[DFT-r2SCAN] TaN (tantalum nitride) (Amm2): density = 14.52 g/cm³, energy above competing phases = 24 meV/atom, cohesive energy = 7.71 eV/atom, states at Fermi level = 0.06 per eV per atom [experimental value: TaN (hexagonal, P-62m): density 14.1 g/cm³ (directly measured, not X-ray density), cohesive energy 7.8 eV per atom (atomization enthalpy at 298 K, thermochemical cycle)]
[r2SCAN+rVV10] CaPbN2 (R-3m): density = 8.03 g/cm³, energy above competing phases = 337 meV/atom, cohesive energy = 3.92 eV/atom
[DFT-r2SCAN] Fe2AlB2 (Pbam): density = 5.96 g/cm³, energy above competing phases = -61 meV/atom, cohesive energy = 5.37 eV/atom, states at Fermi level = 0.12 per eV per atom
[DFT-r2SCAN] MgRu8Ga23 (Cm): density = 7.16 g/cm³, energy above competing phases = 19 meV/atom, cohesive energy = 4.05 eV/atom, states at Fermi level = 0.26 per eV per atom
[DFT-r2SCAN] Lu3Cu2ZnN (Fd-3m): density = 10.58 g/cm³, energy above competing phases = 56 meV/atom, cohesive energy = 4.63 eV/atom, states at Fermi level = 0.47 per eV per atom
[DFT-r2SCAN] Pd2Pt2Cu5Au11 (C2/m): density = 16.42 g/cm³, energy above competing phases = 37 meV/atom, cohesive energy = 3.87 eV/atom, states at Fermi level = 0.36 per eV per atom
[r2SCAN+rVV10] Sb4(AsN3)(N2)(N3)10 (P1), spin-paired calculation: density = 2.87 g/cm³, cohesive energy = 3.95 eV/atom
[DFT-HSE06] erbium titanate pyrochlore: density = 7.18 g/cm³, energy above competing phases = 5 meV/atom [experimental value: density 7000 kg/m³, or 7 g/cm³]
[DFT-r2SCAN] Sc2Ti3N6 (C2/m): density = 4.37 g/cm³, energy above competing phases = 49 meV/atom, cohesive energy = 6.44 eV/atom
[DFT-r2SCAN] Lu8Sc8Pd8H (C2/m), spin-paired calculation: density = 8.50 g/cm³, cohesive energy = 4.75 eV/atom, states at Fermi level = 0.743 per eV per atom
[r2SCAN+U] CuAl3O6 (R-3): density = 4.56 g/cm³, energy above competing phases = 62 meV/atom
[DFT-r2SCAN] Li2WO4·H2O (Cc): density = 3.77 g/cm³, energy above competing phases = 29 meV/atom, cohesive energy = 4.98 eV/atom
[DFT-r2SCAN] Rb3Bi2(PO4)3 (C2/c): density = 5.31 g/cm³, energy above competing phases = -16 meV/atom, cohesive energy = 4.79 eV/atom
[DFT-r2SCAN] Fe2CoAl8 (C2/m): density = 4.08 g/cm³, energy above competing phases = 102 meV/atom, cohesive energy = 4.08 eV/atom, states at Fermi level = 0.33 per eV per atom
[r2SCAN+rVV10] MgTeO3 (magnesium tellurite) (R-3): density = 4.54 g/cm³, cohesive energy = 4.51 eV/atom
[DFT-r2SCAN] orthorhombic chromium monoboride: density = 6.31 g/cm³, energy above competing phases = 7 meV/atom, cohesive energy = 5.26 eV/atom, states at Fermi level = 0.53 per eV per atom [experimental value: density 6.1 g/cm³ (orthorhombic, 298 K)]
[r2SCAN+U] Rb2CoTe3O12 (R-3m): density = 5.37 g/cm³, energy above competing phases = -25 meV/atom
[r2SCAN+rVV10] HgSn4Se4 (C2/m): density = 6.37 g/cm³, cohesive energy = 3.20 eV/atom
[r2SCAN+rVV10] Ta4MoS10 (Cm): density = 6.56 g/cm³, energy above competing phases = -2 meV/atom, cohesive energy = 5.84 eV/atom, states at Fermi level = 0.23 per eV per atom
[DFT (LDA)] ScHf5Pd16Si7 (I4mm): density = 11.02 g/cm³, energy above competing phases = 47 meV/atom, states at Fermi level = 0.41 per eV per atom
[DFT-r2SCAN] GaAl3P4 (Pmn21): density = 2.78 g/cm³, energy above competing phases = 9 meV/atom, cohesive energy = 4.08 eV/atom
[DFT-r2SCAN] Fe2GaB2 (Cmmm): density = 7.38 g/cm³, energy above competing phases = 77 meV/atom, cohesive energy = 5.04 eV/atom, states at Fermi level = 0.17 per eV per atom
[DFT-r2SCAN] Ti2Mo4CoAl (R-3m): density = 7.77 g/cm³, energy above competing phases = 133 meV/atom, cohesive energy = 5.20 eV/atom, states at Fermi level = 0.49 per eV per atom
[DFT-r2SCAN] pyrochlore yttrium dititanate: density = 4.98 g/cm³, energy above competing phases = 9 meV/atom, cohesive energy = 7.05 eV/atom [experimental value: density 5030 kg/m³, or 5.03 g/cm³]